When an N vacancy with added H near the interface of Si3N4 on the polar faces of GaN (1.4 Å into the GaN from interface 1, the Ga face, (0001), of GaN against Si3N4) is calculated with HSE (remark: one site in one model; the passivant doesn't stay bonded at the defect; its depth differs with its charge; not checked against measurements), the energy of reaction for passivation, with the atomic chemical potential fixed by H$_2$ molecules and E$_F$ at the centre of the GaN band gap (negative if energy is released) is -0.60 eV.

When an O vacancy with 2 H added, near the interface between amorphous SiO$_2$ and the amorphous InGaZnO$_4$ beneath it (model 2) (1.2 Å into the amorphous InGaZnO4 from interface 1) is calculated with HISS (remark: one site in one model; the defect moves or rebonds away from this site; an unsure charge correction; a lower structure may be missing; the passivant doesn't stay bonded at the defect; not checked against measurements), the passivation reaction energy referenced to H$_2$ molecules, with the Fermi level at mid-gap of amorphous InGaZnO$_4$ (negative = exothermic) is -3.00 eV.

When a Si dangling bond (backed by two C and one O) with added H near the interface of SiO2 on 3C-SiC(001) (0.8 Å into the 3C-SiC from interface 2) is calculated with r²SCAN (remark: one site in one model; a lower structure may be missing; the same calculation in HSE06 missed its lab check), the passivation reaction energy (negative if exothermic) exchanging atoms with H2 molecules (Fermi level at mid-gap of 3C-SiC) is -0.49 eV.